Simulation summary

When LuY2O4Cl (No. 123) (at 9 GPa) is calculated with DFT (PBE), the electron effective mass is 0.53 m0. We ran DFT (PBEsol) on In3NSb2 (No. 156) and found that its density of electronic states g(E) within roughly 0.2 eV on either side of the Fermi level is 0.282 states/eV per atom. We ran WC on CuAlSe2 (Amm2) and found that its density of electronic states g(E) within roughly 0.2 eV on either side of the Fermi level is 0.198 states/eV per atom and its mean magnitude of the group velocity on the Fermi surface is 8.484 10⁵ m/s. We ran r2SCAN meta-GGA on a 2D sheet of VSSe (+1% biaxial strain in its plane) (remark: doubtful) and found that its EA is 5.76 eV. We ran SevenNet-0 (machine-learned potential) on tetragonal PbTiO3 (+1.5% uniaxial strain along [110], other dimensions held) and found that its strain energy Es is 1.913 meV per atom and its longitudinal stress in uniaxial tension (+) or compression (−) is 2.841 GPa. We ran DFT (PBE) on Co5AgCu2 (No. 6) (+1.6% biaxial strain in the (100) plane) and found that its volume is 12.3 Å3/atom. We ran MACE-MPA-0 (machine-learned potential) on Co2Ni2GeSi3 (No. 6) and found that its volume is 12.2 Å3/atom. When PtNi2 (No. 164) is calculated with DFT (PBEsol), the magnetic moment per atom is 0.54 μ_B/atom.